Computed values

Task: estimate the scalar-relativistic ωB97M-V result for an isolated V⁰–Co⁰ atom pair (lowest electronic state found, head-on collision, by centre-of-mass energy) (remark: not checked against measurements).
Answer: r_min at 1000 eV 0.511 Å and r_min at 3000 eV 0.3496 Å

Task: estimate the scalar-relativistic CCSD(T) result for an isolated S⁰–Mn⁰ atom pair (lowest electronic state found, head-on collision, by centre-of-mass energy) (remark: not checked against measurements).
Answer: r_min at 1000 eV 0.466 Å and r_min at 3000 eV 0.3083 Å